At the DFT-HSE06 level, Al2YbO4 (P2_1) (remark: with spin-orbit coupling) shows an energy relative to the most stable decomposition products of 53 meV per atom.
According to DFT-r2SCAN, Ru2SmSi2 (Pnma) has a bulk modulus B0 of 164 GPa.
According to DFT-HSE06, epsilon-Bi2O3 (Pccn) has a computed direct gap Eg^dir of 3.27 eV and a computed band-gap energy (incl. SOC) of 3.18 eV. As measured, Bi2O3 (phase not stated) has a band gap of 2.8 eV (300 K, direct). As measured, Bi2O3 (β, tetragonal, P-421c) has a band gap of 2.58 eV.
According to DFT-r2SCAN, SnIn26MoP26(110) surface (F-43m) has an ionization potential (IP) of 5.10 eV.
According to DFT-HSE06, In7NbSb8 (F-43m) has a computed band gap Eg of 0.83 eV.
According to DFT-r2SCAN, Ac4BaP4S (I4/m) has an atomic volume of 31.8 Å^3/atom.
At the DFT-r2SCAN level, Pt14CuGe (P2/m) shows an elastic shear modulus of 51 GPa and a Young's modulus of elasticity of 144 GPa.
At the DFT-r2SCAN level, Au8Ge5P11 (P1) shows a bulk modulus B0 of 90 GPa.